Simulation summary

compound, space group, theory, average volume per atom [Å3/atom]
TaV2Mo6, P-1, r²SCAN, 15
Pd2Ag3Au6, C2/m, r²SCAN, 17
Cs3RuOF5, I4mm, r²SCAN, 22
Ca2NiIr3Ga4, P-4m2, r²SCAN, 18
Sc6Ir5Sn, Immm, r²SCAN, 17
BaSeF, C2/m, r2SCAN+rVV10, 24
W2RuB2, Pnnm, r²SCAN, 11
Ba4CaPu3O12, C2/m, r2SCAN+U, 17